DFT results

Q: What does DFT-r2SCAN give for BiInSr4 in P4mm?
A: The volume per atom is 41 A^3/atom.